First-principles data

We ran r²SCAN on an In atom (bonded to 5 O; 3.67 Å from the defect) at an O vacancy holding one H (charge -1; as H on metal; the missing O was bonded to 2 Ga and 1 Zn; nearest metals Zn at 1.6 Å, Ga at 1.8 Å, Ga at 1.9 Å, Zn at 3.2 Å and In at 3.3 Å) in InGaZnO4 with an amorphous structure (remark: such values missed their lab check, which had only other elements; a learned potential made the glass; it may ionize in a larger cell; metals trap two of the electrons, and in HSE06 such forms are almost never as stable as charge +1) and found that its quadrupole coupling constant C_Q of ¹¹⁵In is 195 MHz and its η (EFG) is 0.34.